Computed values

According to r2SCAN+rVV10 on rescaled rev-vdW-DF2 geometries, Ag-doped Ru(0001) (one substitutional dopant, site 4.2 Å below the surface) (remark: the same calculation in rev-vdW-DF2 missed its lab check on pure metals) has an E_sub (Ag replacing Ru, solid Ag and Ru as references) of 1.75 eV.

At the r2SCAN+rVV10 on rescaled rev-vdW-DF2 geometries level, W in place of one Ir atom 4.6 Å below the stepped Ir(211) surface (remark: the same calculation in rev-vdW-DF2 missed its lab check on pure metals) shows an E_sub (W replacing Ir, solid W and Ir as references) of -1.08 eV.

At the r2SCAN+rVV10 on rescaled rev-vdW-DF2 geometries level, the δ-Ni2Si(100) slab in which one Ni atom 4.4 Å below the Ni-terminated surface is replaced by Ge (b < a < c setting) (remark: the same calculation in rev-vdW-DF2 missed its lab check on pure metals; the clean slab may be magnetic) shows a substitution energy ΔE_sub (Ge source: solid Ge, Ni sink: bulk ferromagnetic Ni) of 2.39 eV.

According to BEEF-vdW on rescaled rev-vdW-DF2 geometries, C substituting for one Si atom at a depth of 2.5 Å in Ni/Si-terminated NiSi(111) (b < a < c setting) (remark: the same calculation in rev-vdW-DF2 missed its lab check on pure metals; metastable, as a structure with a displaced host atom lies lower) has a substitutional incorporation energy (C supplied by gaseous CH4 minus 2 H2, displaced Si going to crystalline Si) of 4.21 eV and an energy of the impurity at this site relative to the same kind of site 4.9 Å deep (negative means more stable here) of -0.19 eV.